DFT results

| Compound | System | Functional | Remark | Defect level (0/-1) above EV of 4H-SiC [eV] |
|---|---|---|---|---|
| hydrogen interstitial near the interface of nitrided SiO₂ on polar 4H-SiC surfaces | interface 1: nitrided SiO₂/4H-SiC(0001), Si face, depth into amorphous SiO₂: 1.9 Å, bonded neighbors: 1 N (charge +1), 1 Si (charge -1) | TASK | one site in one model; a metastable level in HSE06; the same calculation in HSE06 missed its lab check | 0.37 |